Simulation summary

t-BaTiO3(001) (space group P4mm) between TiC(001) electrodes in short circuit, 17 cation planes thick, ending in BaO, rock-salt TiC strained to fit the film, abrupt single-domain model, at the interface that the polarization points away from
functional: r2SCAN+rVV10
remark: not checked against measurements; the electrode is strained by up to 8.2%
areal density of contacts from the film's Ba to the electrode's C: 25.4 per nm²
shortest length of contacts from the film's Ba to the electrode's C: 3.40 Å
mean length of contacts from the film's Ba to the electrode's C: 3.40 Å